First-principles data

r²SCAN run on beta-silicon nitride [P6₃/m], selenium-for-nitrogen substitution, N sublattice position coordinated by 3 Si atoms, mean separation 1.73 Å, total spin magnetization 0 μB (charge state +1), 1 μB (charge state 0), metastable state of the +1 defect (remark: one charge is never the lowest (negative U); such values missed their lab check) finished: relaxation energy in charge state +1, from the equilibrium geometry of charge state 0 = 2.46 eV
one-shot HSE06 on r2SCAN+rVV10 orbitals and geometries run on unsupported 8-cation-layer HfO₂ (110) slab cleaved from the tetragonal P42/nmc phase, clean slab, indexed to a 3.6 × 3.6 × 5.2 Å bulk cell (remark: not checked against measurements; it may have no barrier to the lower form; only metastable; the k-mesh can miss a band edge) finished: average ionization potential of the two surfaces = 8.30 eV, mean electron affinity of the two faces = 2.91 eV, calculated bandgap (counting any surface states) = 5.4 eV
r²SCAN run on ruthenium monosilicide [Pm3̄m], one B atom captured by the Ru monovacancy, B adjacent to 2 Si and 4 Ru, with off-site displacement of host Si (remark: not checked against measurements) finished: interstitial B–vacancy binding energy without zero-point correction (positive = attractive) = 0.69 eV, interstitial B–vacancy binding energy including zero-point energy (positive = attractive) = 0.70 eV
RPBE on r2SCAN geometries run on RhAl [Pm-3m], Ti on Rh's site at the antiphase boundary on (110), with a shift of 1/2[1-11], after sliding sideways from the ideal structure (remark: not checked against measurements; the guest's magnetic state differs between sites) finished: E_seg at the site nearest the fault plane, negative for binding = -0.736 eV
B2GP-PLYP-D3(BJ)//ωB97X-D3(BJ) run on the gas-phase dissociation MoCpCl(CO)3 → MoCpCl(CO)2 + CO (remark: not checked against measurements; a ground state's spin is unsure) finished: ΔE_diss(0 K) = 1.33 eV
optB88-vdW//rev-vdW-DF2 run on reaction Ir(EtCp)(cod)* → Ir(cyclo[CCH2CH2CHCHCH2CH2CH])(EtCp)* + H* on Ir(211), cod: 1,5-cyclooctadiene (remark: this method puts whole depositions too far uphill) finished: reaction energy with each species adsorbed separately = -1.38 eV
r²SCAN run on amorphous In-Ga-Zn oxide (In:Ga:Zn = 2:1:1), In atom (bonded to 5 O; to 6 O without the defect; 3.41 Å from the defect) at an O vacancy holding one H (charge -1; as H on metal; the missing O was bonded to 2 In and 1 Ga; nearest metals In at 1.9 Å, Ga at 2.1 Å, In at 2.3 Å, Zn at 2.7 Å and Zn at 3.2 Å) (remark: such values missed their lab check, which had only other elements; a learned potential made the glass; it may ionize in a larger cell; metals trap two of the electrons, and in HSE06 such forms are almost never as stable as charge +1) finished: C_Q (e²qQ/h) of ¹¹⁵In = -268 MHz, quadrupole asymmetry parameter η = 0.10
LDA run on wurtzite AlN containing 33.3 at.% scandium relative to total cations, film orientation (0001), -3% biaxial strain, single quasi-random Al₃₂Sc₁₆N₄₈ supercell, mono-domain (remark: not checked against measurements) finished: piezoelectric stress coefficient e33 = 1.68 C m⁻², piezoelectric stress coefficient e31 = -0.82 C m⁻², piezoelectric stress coefficient e15 = -0.49 C m⁻², effective piezoelectric stress coefficient e31,f of a clamped film = -1.71 C m⁻²